First-principles data

## lanthanum indium bismuth antimonide La$_2$In$_2$BiSb$_3$ in Pm, (11$\bar{1}$) face
r²SCAN+rVV10 results
surface energy: 0.79 J/m²

## actinium niobium oxide Ac$_3$NbO$_7$ in Cmm2, (110) face
DFT-r2SCAN results
surface energy: 0.87 J/m²

## zinc zirconium titanium nitride Zn$_2$ZrTiN$_4$ in P3m1, (01$\bar{1}$4) face
DFT-PBEsol results
surface energy: 1.25 J/m²

## calcium copper nickel oxide CaCuNiO$_4$ in Pnma, (111) face
DFT-r2SCAN results
surface energy: 1.35 J/m²

## potassium hafnium rhenium oxide K$_2$HfReO$_6$ in P$\bar{6}$m2, (11$\bar{2}$0) face
r²SCAN+rVV10 results
surface energy: 0.87 J/m²

## scandium gallium rhodium oxide ScGa$_2$RhO$_6$ in P$\bar{1}$, (100) face
DFT-r2SCAN results
surface energy: 0.98 J/m²

## Cu5Si3 in P63/mcm, (20-21) surface
DFT-r2SCAN results
remark: perhaps lowered by a distortion
surface energy: 0.46 J/m²

## yttrium molybdenum oxide Y$_2$Mo$_4$O$_{15}$ in P2$_1$/c, (100) face
DFT-r2SCAN results
remark: may be polar
surface energy: 0.83 J/m²

## (21$\bar{3}$0) hexagonal YAlO$_3$ surface
DFT-r2SCAN results
surface energy: 1.01 J/m²

## (20$\bar{1}$) Lu$_2$Ge$_2$O$_7$ surface in C2/m
DFT-r2SCAN results
surface energy: 1.14 J/m²

## ScIrTe in Pnma, (210) surface
r²SCAN+rVV10 results
surface energy: 0.96 J/m²

## lead zinc oxide Pb$_3$ZnO$_4$ in P2$_1$3, (100) face
DFT-r2SCAN results
surface energy: 0.38 J/m²

## lead titanium oxide Pb$_2$TiO$_6$ in P4$_2$/mnm, (100) face
r²SCAN+U results
surface energy: 0.92 J/m²

## PbSn2Po3 in I4/mmm, (310) surface
r²SCAN+rVV10 results
surface energy: 0.39 J/m²

## (110) LiBaAgSiTe$_4$ surface in I$\bar{4}$
r²SCAN+rVV10 results
surface energy: 0.48 J/m²

## Dy2O3 in Ia-3, (111) surface
DFT-r2SCAN results
surface energy: 1.10 J/m²

## gallium selenide GaSe in Pnnm, (110) face
r²SCAN+rVV10 results
surface energy: 0.40 J/m²

## (01$\bar{1}$2) Ir$_4$Ge$_3$Sb$_6$Te$_3$ surface in R$\bar{3}$
DFT-r2SCAN results
remark: may be polar
surface energy: 1.10 J/m²

## (10$\bar{1}$) intermetallic Zr$_8$Tc surface in C2/m
DFT-r2SCAN results
surface energy: 1.71 J/m²

## (111) GeTe$_4$ surface in I$\bar{4}$2d
r²SCAN+rVV10 results
remark: may be polar
surface energy: 0.36 J/m²

## (2$\bar{1}$0) Sn$_7$Te$_2$Cl$_{10}$ surface in P1
r²SCAN+rVV10 results
surface energy: 0.21 J/m²

## molybdenum boride MoB in P2$_1$/m, (101) face
DFT-r2SCAN results
surface energy: 2.96 J/m²

## (310) intermetallic V$_3$W surface in Pm$\bar{3}$n
DFT-r2SCAN results
surface energy: 2.90 J/m²

## (001) Cs$_2$GeTe$_3$ surface in C2/m
r²SCAN+rVV10 results
surface energy: 0.22 J/m²